Computed values

Formula; Symmetry; Theory; Energy separation to the next valence band of the same spin [eV]
Cr2RuSe4; P-1; r²SCAN; 0.15
Ba2CrSbO6; Fm-3m, #225; r2SCAN+U; 0.22
LiRa2AmO6; Fm-3m; r²SCAN; 0.67
Bi2NiTiO6; P21/c; r2SCAN+U; 0.00